crystal & symmetry & system & theory & remark & result \\
\hline
tetragonal Co$_{2}$RhSi$_{2}$ & P4/mbm & - & DFT-r2SCAN & - & field gradient Vzz (Co) 4.15 ×10²¹ V/m²; field gradient's asymmetry (Co) 0.84; quadrupole coupling size (Co) 42.2 MHz; highest NQR line (Co) 8.35 MHz; field gradient Vzz (Rh) -3.39 ×10²¹ V/m²; field gradient's asymmetry (Rh) 0.00 \\
Ba2Al2S5 & C2/c & - & DFT-HSE06 & - & theoretical band gap 4.25 eV \\
tetragonal V$_{2}$CrRu & P4/mmm & - & DFT-r2SCAN & metallic, and in good metals electrons carry most of the heat & bulk over shear modulus 1.55; longitudinal sound speed 6.20 km/s; transverse sound speed 3.66 km/s; mean sound speed 4.05 km/s; Debye temperature 514 K; minimum lattice thermal conductivity 1.4 W/(m K) \\
tetragonal YNiRu$_{2}$C & P4/mmm & 99Ru Mössbauer spectrum & DFT-r2SCAN & - & isomer shift against Ru metal (Ru) -0.35 mm/s; quadrupole coupling (Ru) 0.58 mm/s; field gradient Vzz (Ru) 7.48 ×10²¹ V/m²; field gradient's asymmetry (Ru) 0.42 \\
cubic Y$_{3}$Fe$_{4}$Si$_{4}$ & I$\bar{4}$3m & - & DFT-r2SCAN & - & magnetic moment 0.00 μB per atom \\
monoclinic Ca$_{2}$Ir & C2/m & - & DFT-r2SCAN & - & formation energy -0.33 eV per atom \\
tetragonal La$_{2}$Zn$_{3}$Ga$_{4}$Al & P$\bar{4}$m2 & - & DFT-r2SCAN & - & interband ε2 (0.5 eV) 50; interband ε2 (0.75 eV) 41; interband ε2 (1 eV) 37; interband ε2 (1.25 eV) 31; interband ε2 (1.5 eV) 26; interband ε2 (2 eV) 27 \\
orthorhombic TaMnGa & Imma & - & DFT-r2SCAN & - & magnetic moment 0.00 μB per atom \\
Fr3Cl2F & P-3m1 & - & r2SCAN+rVV10 & - & theoretical least direct gap 4.98 eV; theoretical band gap with spin-orbit coupling 4.71 eV; theoretical least direct gap with spin-orbit coupling 4.89 eV \\
orthorhombic Cr$_{2}$Rh$_{3}$Ir$_{3}$ & Pmmm & - & DFT-r2SCAN & - & states at the Fermi level 0.86 per eV per atom \\
Na3TeO3F3 & R3 & - & DFT-r2SCAN & - & field gradient Vzz (F) 13.5 ×10²¹ V/m²; field gradient's asymmetry (F) 0.05 \\
Mn3ReO6 & P1 & - & r2SCAN+U & - & spin polarisation of current 100 % \\